Calculated properties

[r2SCAN+rVV10] TiP2S6 (Fdd2), (110) surface: ionization potential = 6.18 eV
[r²SCAN] Bi4CaO8 (P-1, triclinic): density = 7.50 g/cm³, energy above competing phases = 115 meV/atom, cohesive energy = 4.02 eV/atom
[r2SCAN+rVV10] Cu2HgSiTe3Se (Cm), (010) surface: surface energy = 0.60 J/m2
[r²SCAN] Rh2Ba5 (C2/c, monoclinic): formation energy = -0.18 eV/atom
[HSEsol] LiSr4B3N6 (Im-3m): calculated least direct gap = 4.19 eV, density = 3.92 g/cm³, energy above competing phases = -40 meV/atom [lab value: density 3.797 g/cm³ (cubic, X-ray density)]
[HSE06] alpha-KNO3 (Pnma): calculated band gap = 4.96 eV
[r2SCAN+rVV10] (112) AlPO4 surface (Cmcm, orthorhombic): semilocal electron affinity = 1.94 eV, semilocal ionisation energy = 8.08 eV
[r²SCAN] SnGa4O8 (C2/m, monoclinic): elongation of the equilibrium shape = 1.26, flatness of the equilibrium shape = 1.33, share of the equilibrium shape on its main form of face = 42 %, mean surface energy of the equilibrium shape = 1.15 J/m², formation energy of a 5 nm particle = -1.912 eV per atom, sphericity of the equilibrium shape = 0.863
[r²SCAN] OsV7 (I4/mmm, tetragonal) (remark: the magnetic order is undecided): magnetic moment = 0.00 μB/atom
[r²SCAN] ZnNi7Ca2P3 (I-4m2, tetragonal): formation energy = -0.66 eV/atom
[r²SCAN] (101) Al5RhSc surface (P4/mmm, tetragonal): work function = 3.82 eV
[B3LYP] Ba7NiTa16O48 (C2), no spin: formation energy = -3.22 eV/atom
[r²SCAN] Be5Pt (F-43m, cubic): magnetic moment = 0.00 μB/atom
[r²SCAN] Zn3NiZrMg (R3m, rhombohedral): shear modulus = 45.1 GPa, Young's modulus = 119 GPa
[a fit to the RPA's screening (on r2SCAN's bands)] AlAgGeSe4 (I-4, tetragonal): inverse range of the screening = 1.21 Å⁻¹
[r2SCAN+rVV10] In2BiTe (P4/mmm): volume = 29.8 Å³/atom
[r2SCAN+rVV10] NdGaSi (I41md): bulk modulus = 92 GPa
[the study of a defect (r2SCAN, against HSE06's band edges)] Ge3Si (P-4m2, tetragonal), N interstitial (N_i): defect's formation energy in mid-gap, under the growth that favours it = 3.84 eV, interstitial's formation energy in mid-gap, from its element = 1.59 eV
[an optimally tuned hybrid (PBE-based)] W2AuTmO8 (P2/c, monoclinic) (remark: 4f levels left out): calculated excess of the least direct gap over the band gap, by the optimally tuned hybrid = 0.26 eV, tuned share of exact exchange at short range = 35.0 %, spread of the Wannier function that it's tuned on = 1.26 Å²
[HSE06 with spin-orbit coupling where it matters, at 300 K] Al3GaN4 (Cm, monoclinic): density-of-states mass of the electrons in HSE06 = 0.29 mₑ
[r2SCANh] CdCs2Te2 (Ibam, orthorhombic): magnetic moment = 0.00 μB/atom
[r²SCAN] InLa3O6 (Cmc2_1, orthorhombic) (remark: without LO-TO splitting): highest zone-center phonon = 583 cm-1
[r²SCAN] Mo5C2 (C2/c, monoclinic), W at infinite dilution: heat of solution of W = 0.09 eV, heat of solution of W at saturation = 0.10 eV, change of volume by one atom of W = 0.2 Å³
[r²SCAN] crednerite MnCuO2: density = 5.46 g/cm³, energy above competing phases = -3 meV/atom, cohesive energy = 4.72 eV/atom [lab value: density 5.46 g/cm³ (crednerite, calculated from X-ray cell)]
[r2SCAN+U ΔSCF, scaled to measurement] YLiRb2I6 (Fm-3m, cubic): estimated energy of Ce³⁺'s lowest 4f-5d absorption = 3.16 eV
[PBE0] Pb8Ge7RuF48 (P-1): density = 5.12 g/cm³, energy above competing phases = -2 meV/atom
[r2SCAN+rVV10] (211) MoAl2O6 surface (P4_2/mnm, tetragonal): surface energy = 1.26 J/m2
[r²SCAN] (210) CoMnAs surface (Pnma, orthorhombic): surface energy = 1.14 J/m2
[r²SCAN] RhNiGe2 (P2_1/m, monoclinic): adsorption energy of F by r2SCAN = -0.845 eV
[r²SCAN] SrAu2F8 (I422): magnetic moment = 0.00 μB/atom
[r2SCAN+rVV10] ReNb2Ta3 (Cmmm, orthorhombic): volume = 17.1 Å³/atom
[r²SCAN] W (Im-3m), (310) surface: surface energy = 4.08 J/m2 [lab value: W (Im-3m): mean surface energy 2.9 J/m² (crystal-vapour)]